Computed values

We ran HSE06 hybrid DFT on the (001) facet of beryllium monosulfide (P4<sub>2</sub>/mnm) (outermost layer BeS, subsurface BeS, from the bulk band edges) and found that its ionization potential (IP) is 6.90 eV. When LaI<sub>2</sub>Br (Cmcm) is calculated with r²SCAN+rVV10, the calculated bandgap energy is 2.61 eV. We ran r2SCAN meta-GGA on the (100) surface of C15 YFe2 (Fd-3m) (ending in half a plane of Y over 2 Fe) and found that its electron work function is 3.15 eV. When the (011) facet of CrSn<sub>2</sub> (Fddd) (outermost layer Sn, subsurface Cr) is calculated with r2SCAN meta-GGA, the surface energy σ is 0.61 J/m².